ZrHf₂STeSe₄ (Cm, #8) by optB88-vdW (remark: doubtful: it includes the strain energy of another functional's geometry) => ΔE_f -1.43 eV atom⁻¹
SnSi₃Ge₄ (P4̄3m, #215) by AM05 => ΔE_f 0.06 eV atom⁻¹
Pt₃Pd₅ (I4/mmm, #139) by PET-OMat-S (machine-learned potential) => ΔE_f -0.04 eV atom⁻¹
4H-SnS₂ by PBE+D3(BJ) => ΔE_f -0.53 eV atom⁻¹; vs experiment: SnS2 (P-3m1): formation enthalpy = -40 kcal/mol (298 K)